compound	space group	system	functional	remark	result
SnPbLa$_{2}$O$_{6}$	P4/mmm	-	LDA	-	calculated band gap E$_{g}$ 0.0 eV
SnBiAg$_{2}$	P-6m2	-	r²SCAN	-	density of states within about 0.2 eV of the Fermi energy 0.383 states/eV per atom; average Fermi velocity 10.64 10⁵ m/s
sulvanite-type TaCu$_{3}$Te$_{4}$	-	-	LDA	-	calculated band gap E$_{g}$ 1.1 eV
GeBi$_{2}$Se$_{2}$Te$_{2}$	-	free-standing 2D crystal	HSE06@PBE	-	calculated minimum direct band gap 1.368 eV
Sn$_{5}$PbBa$_{4}$O$_{15}$	P4/mmm	-	PBE	-	harmonic average of the effective mass of holes over crystal directions 1.665 mₑ
FeCoNi2B2	Fmm2	-	PBE	-	a 4.207 angstrom; unit-cell parameter b 7.165 angstrom; cell length c 7.044 angstrom; ρ 7.939 g/cm³; mean NN distance 2.130 angstrom; minimum first-shell distance around B 2.103 angstrom
TiPdAgGa	F-43m	-	PET-MAD-S 1.6 (machine-learned potential)	-	atomic volume 16 A^3/atom
Zn$_{5}$MnO$_{6}$	Cm	-	PBEsol+U	not the ground state	magnetic moment per atom 0.4 Bohr magnetons per atom
Ga5AlP5Sb	P3m1	-	PBE	doubtful: it includes the strain energy of another functional's geometry	E$_{f}$ -0.3 eV per atom
NiSi	Pmmn	(001) biaxial strain, ε$_{∥}$ = +3.6%, ε$_{⊥}$ = 0	PBE	-	density of states within about 0.2 eV of the Fermi energy 0.316 states/eV per atom; average Fermi velocity 5.475 10⁵ m/s; strain energy 31.26 meV/atom; mean in-plane stress (negative in compression) 11.03 GPa
RhMo$_{2}$	Fm-3m	-	PBEsol	-	density of states within about 0.2 eV of the Fermi energy 1.124 states/eV per atom; average Fermi velocity 3.738 10⁵ m/s
ordered Hg$_{0.5}$Zn$_{0.5}$S	P3m1	at a pressure of 2 GPa	Stillinger-Weber (force field)	without LO-TO splitting	maximum zone-center phonon frequency (no LO-TO splitting) 462 1/cm
NiAs-type AlP	P6$_{3}$/mmc	at 2 GPa, starting from the NiAs-type structure	rev-vdW-DF2	-	density of states within about 0.2 eV of the Fermi energy 0.171 states/eV per atom; average Fermi velocity 5.752 10⁵ m/s; H − H(P63/mmc) -394.1 meV/atom
AlIn$_{2}$ScN$_{4}$	Pmmm	-	r²SCAN+D3(BJ)-ATM	-	atomic volume 11 A^3/atom
ZnTe	P6$_{4}$22	-	r²SCAN+D3(BJ)	doubtful: it includes the strain energy of another functional's geometry	ΔE relative to the WZ phase 143.1 meV/atom
SnZrTi$_{2}$O$_{8}$	I-4	-2.4% uniaxial strain parallel to [001]	PET-OMAD-S+D3(BJ) (machine-learned potential)	-	atomic volume 10 A^3/atom
Ag$_{7}$CuO$_{4}$	R-3m	(10-10) in-plane biaxial strain of +2%	BLYP+D3(BJ)	-	atomic volume 17 A^3/atom
Ni$_{3}$Co$_{2}$Si$_{10}$	C2/m	-	GFN1-xTB (tight binding)	-	atomic volume 14 A^3/atom
AgW$_{3}$	Pm-3m	-	PBEsol	-	density of states within about 0.2 eV of the Fermi energy 0.539 states/eV per atom; average Fermi velocity 6.377 10⁵ m/s
ordered CdS$_{0.5}$Se$_{0.5}$	P-6m2	(0001) biaxial strain, ε$_{∥}$ = +2.4%, ε$_{⊥}$ = 0	SevenNet-0 (machine-learned potential)	-	lowest Γ-point phonon frequency excluding acoustic modes (imaginary reported as negative) 35.22 1/cm
VTa$_{3}$O$_{8}$	P2/m	(001) biaxial strain, ε$_{∥}$ = +2%, ε$_{⊥}$ = 0	r²SCAN	-	density of states within about 0.4 eV of the Fermi energy 0.351 states/eV per atom; spin polarization around the Fermi energy 47.30 %; highest spin magnetic moment among all atomic sites 2.433 μ_B; mean in-plane stress (negative in compression) 7.403 GPa
ordered SnS$_{1.5}$Se$_{0.5}$	Ima2	-	GLLB-SC	-	CBM effective mass 0.39 mₑ
Mg$_{2}$ScSe$_{3}$F	P-6m2	(0001) in-plane biaxial strain of +1.5%	PBE	-	strain energy 4.099 meV/atom; mean in-plane stress (negative in compression) 2.399 GPa
Fe3Co2Mn	P-3m1	+0.5% biaxial strain in the (0001) plane	revPBE	-	magnetic moment per atom 2.1 Bohr magnetons per atom